Computed values

crystal & symmetry & theory & volume [Å³ per atom] \\
\hline
Cs$_3$KTl$_4$O$_4$ & P1 & GGA-PBEsol & 26.7 \\
TaTi & Pm$\bar{3}$m & MACE-MPA-0 (machine-learned potential) & 17.4 \\